ZnInGaO4 (space group R3m), Li on In's site, ordered model, charge -2, no free-carrier scattering, averaged over directions by HSE06 (partly with r²SCAN force constants) + T-matrix and Boltzmann transport (remark: the same calculation in r2SCAN missed its lab check on dopants that give free carriers; the defect's scattering is probably a little low; the real, disordered material conducts heat much less well; rough, as an atom is too loosely held to be harmonic) => κ_lat(300 K) at a defect concentration of 1×10¹⁷ cm⁻³ 25.4 W m⁻¹ K⁻¹, phonon thermal conductivity at 300 K and a defect density of 1 × 10¹⁸ cm⁻³ 25.3 W m⁻¹ K⁻¹, lattice thermal conductivity (LTC) with 1 × 10^19 defects/cm^3 at T = 300 K 24.5 W m⁻¹ K⁻¹, κ_L at 300 K with 1 × 10²⁰ defects/cm³ 19.5 W m⁻¹ K⁻¹, lattice thermal conductivity κ_L (300 K, 1e21 defects/cm³) 9.86 W m⁻¹ K⁻¹
zinc-blende GeSi (space group F-43m), Ir on Ge's site by r²SCAN with HSE06 band edges => ZPL energy for electron capture by the +1 charge state 0.74 eV
a-HfO2 with a surface OH coverage of 6.7 per nm², reaction O-H* + HfCp(NMe2)3 → O-Hf(C5H5)(NMe2)2* + HNMe2 (HfCp(NMe2)3 = (cyclopentadienyl)tris(dimethylamido)hafnium) at a full inhibitor layer of HCOOH (bound by HCOOH + OH* → CHO2* + H2O; 6.7 per nm²), less one molecule per cell,, 1.19 nm² supercell, gas pressure 10 Pa by transition-state theory on HSE06-D3(BJ)//r²SCAN+rVV10 (remark: not checked against measurements; a lower path may exist; a surface atom is drawn up, over an unknown barrier; from a constrained structure, not a true saddle; one patch of a glass that a learned potential made; other bonds change too; the top may be a constrained point on the way into the layer; with estimated vibrations) => log10 of the net rate per site in s⁻¹ at 150 °C, ignoring competing reactions -21.9, log10 of the net rate per site in s⁻¹ at 250 °C, ignoring competing reactions -19.1, log10 of the net rate per site in s⁻¹ at 350 °C, ignoring competing reactions -17.2
β-Si3N4 (0001) facet functionalized with OH at 6.0/nm² and NH at 6.0/nm², F atom (bonded to N of the surface; accepting an H bond from O) of reacted F2 (split into HF (with H from the slab, with no bond to the surface) and F (on N)), adsorption density 0.67 nm⁻² by r²SCAN ΔSCF on r²SCAN+rVV10 geometries (remark: not checked against measurements; the surface is metastable, as it has a lower form; other products may be lower; less sure, as electrons probably drifted into a level that the hole pulls down) => ΔBE(F 1s) vs. F bonded to F in F2(g) -4.93 eV, final-state contribution to the F 1s core-level shift relative to F bonded to F in gas-phase F2 -3.60 eV